{"formula": "InGa5AlAs7", "sg": "Cm", "case": "S substituting for As (site 7 of 7), 1 in 21", "xc": "HSE06", "remark": "doubtful: it includes the strain energy of another functional's geometry", "energy of substitution [eV]": 0.89}
{"formula": "Pt3Al", "sg": "P4/mbm", "case": "Ag substituting for Pt (site 2 of 3), 1 in 24", "xc": "r²SCAN", "energy of substitution [eV]": 0.68}
{"formula": "SnCuPd2", "sg": "P4/mmm", "case": "Pb substituting for Sn, 1 out of 8", "xc": "PBEsol", "energy of substitution [eV]": 1.05}
{"formula": "Y4Mg5Sr", "sg": "P4/mmm", "case": "La substituting for Y (next to 8 Mg and 6 Y), 1 out of 16", "xc": "HSE06", "energy of substitution [eV]": 0.01}
{"formula": "SnRu2La5", "sg": "Fmmm", "case": "Zr substituting for La (4-fold site), 1 out of 20", "xc": "optB88-vdW", "remark": "doubtful: it includes the strain energy of another functional's geometry", "energy of substitution [eV]": 0.30}
{"formula": "SnHfTe4", "sg": "P3m1", "case": "I substituting for Te (site 3 of 4), 1 out of 16", "xc": "r2SCAN+D3(BJ)", "energy of substitution [eV]": -0.30}
{"formula": "D022 Pd3Ta", "case": "Re substituting for Pd (site 1 of 2), 1 out of 27", "xc": "SevenNet-l3i5 (machine-learned potential)", "energy of substitution [eV]": 1.23}
{"formula": "GaIn7Se6S2", "sg": "Pm", "case": "Cl substituting for S (site 2 of 2), 1 out of 4", "xc": "r2SCAN+D4+SOC", "remark": "doubtful: it includes the strain energy of another functional's geometry", "energy of substitution [eV]": 0.74}
{"formula": "DyTl3", "sg": "Pm-3m", "case": "Zn substituting for Tl, 1 in 24", "xc": "PBEsol", "remark": "doubtful", "energy of substitution [eV]": 0.41}
{"formula": "La5As4Sb", "sg": "Immm", "case": "Te substituting for As (site 1 of 2), 1 in 12", "xc": "HSE06", "remark": "doubtful: it includes the strain energy of another functional's geometry", "energy of substitution [eV]": -0.74}
{"formula": "stannite-type SnHgCu2Te4", "case": "Si substituting for Te, 1 out of 16", "xc": "PBEsol", "energy of substitution [eV]": 1.38}
{"formula": "Al4In4P3As5", "sg": "Cm", "case": "Mg substituting for In (site 2 of 4), 1 out of 8", "xc": "HSE06", "remark": "doubtful: it includes the strain energy of another functional's geometry", "energy of substitution [eV]": 0.35}
{"formula": "zinc orthosilicate-I", "case": "Sb substituting for Zn (site 2 of 2), 1 out of 12", "xc": "SevenNet-0 (machine-learned potential)", "energy of substitution [eV]": 2.58}
{"formula": "V3B2", "sg": "P4/mbm", "case": "Te substituting for B, 1 out of 12", "xc": "PBEsol", "energy of substitution [eV]": 5.50}
{"formula": "copper germanium sulphide", "sg": "Fdd2", "case": "Se substituting for S (site 1 of 3), 1 out of 12", "xc": "AM05", "remark": "doubtful: it includes the strain energy of another functional's geometry", "energy of substitution [eV]": 0.24}
{"formula": "CaZn3Ga", "sg": "I4mm", "case": "Li substituting for Ga, 1 in 5", "xc": "r2SCAN+D3(BJ)-ATM+SOC", "remark": "doubtful: it includes the strain energy of another functional's geometry", "energy of substitution [eV]": 1.05}